First-principles data

When LiAlGe [F-43m] is calculated with HSE06, the calculated least direct gap is 2.15 eV and the calculated band gap with spin-orbit coupling is 0.34 eV.